Calculated properties

Task: estimate the rev-vdW-DF2 result for tetragonal KBiTe2 (I41/amd, No. 141).
Answer: total magnetic moment per atom 0.00 μ_B/atom

Q: What does r2SCAN meta-GGA give for tetragonal Pd4PtGaAs (P4/mmm, No. 123)?
A: The formation enthalpy is -0.49 eV/atom.